Crystal  System  Functional  Remark  Result
Pt(CH2)(CH3)(CO)2 adsorbed on the Pt (111) facet  -  RPBE//rev-vdW-DF2  the same calculation in rev-vdW-DF2 missed its lab check; a bond is so stretched that an adsorbate may be little more than its pieces; a ligand is bound by another atom than usual  reaction energy to form it from solid platinum and gaseous CH4, H2O and H2 5.28 eV
CH3CO adsorbed on the Al/Ru termination of RuAl(110)  -  optB88-vdW//rev-vdW-DF2  the same calculation in rev-vdW-DF2 missed its lab check  ΔE_f (vs. CH4(g), H2O(g), H2(g)) 1.02 eV
CH2OH* on Rh(111) bearing 2.5 pre-adsorbed N,N′-dimethylacetamidinate (Me-amd) ligands per nm²  1.57 nm² cell, Me-amd: N,N'-dimethylacetamidinate  rev-vdW-DF2  this method missed its lab check on clean surfaces  ΔE_f (vs. CH4(g), H2O(g), H2(g)) 0.92 eV
interstitial Zn near the a-Al2O3/a-InGaZn4O7 interface  4.0 Å into the amorphous Al2O3 from interface 1, bonded to 5 O at charge +2, Fermi level at the VBM of amorphous InGaZn4O7, against hcp Zn  HSE06  one site in one model; not converged with the cell's size; a hybrid's energy for a metal is a doubtful reference; not checked against measurements  E^f (q = +2) -4.97 eV
CH3CH2O* on Ru(0001) bearing 3.1 pre-adsorbed N,N′-dimethylacetamidinate (Me-amd) ligands per nm²  1.59 nm² cell, Me-amd: N,N'-dimethylacetamidinate  r²SCAN+rVV10//rev-vdW-DF2  the same calculation in rev-vdW-DF2 missed its lab check on clean surfaces  ΔE_f (vs. CH4(g), H2O(g), H2(g)) 1.61 eV
aluminum on the gallium site near the interface of a-Al2O3 on a-InGaZnO4  0.3 Å into the amorphous InGaZnO4 from interface 2, at a site bonded to 5 O, Fermi level at the VBM of amorphous InGaZnO4, against fcc Al and α-Ga  r2SCAN  one site in one model; not converged with the cell's size; not checked against measurements  E^f (q = +2) -3.70 eV
SiH2CH3 adsorbed on Si-terminated CoSi2(111) precovered with 2.7 Me-amd per nm²  1.49 nm² cell, Me-amd: N,N'-dimethylacetamidinate  RPBE//rev-vdW-DF2  the same calculation in rev-vdW-DF2 missed its lab check on clean surfaces; an adsorbed state may be short-lived; the layer has a lower arrangement that the search missed  ΔE_f (vs. CH4(g), SiH4(g), H2(g)) 0.36 eV
CHCHCCHC adsorbed on the Ir (100) facet  -  RPBE//rev-vdW-DF2  the same calculation in rev-vdW-DF2 missed its lab check  ΔE_form (ref. CH4(g) and H2(g)) 5.93 eV
CH3O* on CH2CHCH2-precovered Mo(321), 2.7 CH2CHCH2 nm⁻²  1.11 nm² cell  r²SCAN+rVV10//rev-vdW-DF2  the same calculation in rev-vdW-DF2 missed its lab check on clean surfaces; the layer rearranges into a higher form than its reference, and a lower one may exist  ΔE_f (vs. CH4(g), H2O(g), H2(g)) -0.58 eV; weakening of adsorption relative to the clean surface (positive if weaker) 0.31 eV
adsorbed AlH3I on θ-CuAl2(101) with mixed Al/Cu termination  -  rev-vdW-DF2  this method missed its lab check  energy of formation from Al(s), HI(g) and H2(g) -1.63 eV
O-site vacancy in 5:1 In:Hf amorphous oxide (cation atomic ratio)  mean over sites, Fermi level at the conduction band minimum, against ½O2  HSE06  a learned potential made the glass; not checked against measurements; some of its traps are shallow in r2SCAN, and may ionise in a larger cell  defect formation energy E^f[X^q] for q = 0 3.43 eV
RhCl(CO)(ads) on (Al,Rh)-terminated RhAl(110) with Cl preadsorbed at 4.0 nm⁻²  1.01 nm² cell  r²SCAN+rVV10//rev-vdW-DF2  the same calculation in rev-vdW-DF2 missed its lab check on clean surfaces; the layer rearranges into a higher form than its reference, and a lower one may exist  E_form (ref. Rh(s), CH4(g), H2O(g), HCl(g), H2(g)) 0.60 eV; weakening of adsorption relative to the clean surface (positive if weaker) 0.38 eV
interstitial O near the a-Al2O3/a-In3GaZn2O8 interface  3.6 Å into the amorphous Al2O3 from interface 1, bonded to 1 Al + 1 In + 1 O at charge +1, bonded to 3 Al at charge -2, Fermi level at the VBM of amorphous In3GaZn2O8, against O2 molecules  HSE06  one site in one model; not converged with the cell's size; not checked against measurements  E^f (q = -1) 3.26 eV
Ni(CH2CHCH)/NiAl(100) (Al-terminated)  -  optB88-vdW//rev-vdW-DF2  the same calculation in rev-vdW-DF2 missed its lab check  energy of formation from Ni(s), CH4(g) and H2(g) 1.57 eV